Calculated properties

When Si on Hf's site next to Ti on Hf's site in HfSiO4 (I41/amd) is calculated with r2SCAN meta-GGA, the (+/0) defect level above the top of the valence band is 0.12 eV, the (0/-) defect level above the top of the valence band is 3.22 eV, the (-/2-) defect level above the top of the valence band is 4.60 eV and the (2-/3-) defect level above the top of the valence band is 5.18 eV.
We ran HSE06 hybrid DFT on a Mg substitutional on Li (MgLi) in CsLiSO4 (Pnma) (remark: The perfect crystal gains by a distortion that a defect or a carrier set off in another calculation, so it is probably unstable at 0 K, and these numbers are for the undistorted form) and found that its (+/0) defect level above the top of the valence band is 6.27 eV, its (+/0) defect level below the bottom of the conduction band is 0.85 eV, its (0/-) defect level above the top of the valence band is 6.92 eV and its (0/-) defect level below the bottom of the conduction band is 0.20 eV.